## monoclinic hafnia, interstitial tantalum, lowest-energy configuration for each charge state
DD-r²SCAN results
remark: not checked against measurements
relaxation volume (charge +1, Fermi level at the valence band top): 14.2 Å³
relaxation volume (charge +1, Fermi level at the conduction band bottom): 15.5 Å³
slope of the formation energy with tensile biaxial strain in the (001) plane (charge +1, Fermi level at the valence band top): -196 meV/%
slope of the formation energy with tensile strain under uniaxial stress along [100] (charge +1, Fermi level at the valence band top): -56 meV/%